First-principles data

With HSEsol, we obtain for EuLaPo₂ (P4/mmm) a lowest Γ-point phonon frequency excluding acoustic modes (imaginary reported as negative) of 38.81 cm^-1.
With r2SCAN, we obtain for GaZn₂AgSe₄ (I4̄2m) (uniaxial strain ∥ [110]: -2.4%) a lowest Γ-point phonon frequency excluding acoustic modes (imaginary reported as negative) of 45.30 cm^-1.